DFT results

| Formula | Space group | Case | Theory | Computed band-gap energy [eV] |
|---|---|---|---|---|
| Y2Se2HI | Pmm2 | +3% biaxial strain in the (010) plane | GW (G₀W₀@LDA) | 0.85 |
| HgCd2Te3 | #44 | - | revPBE | 0.16 |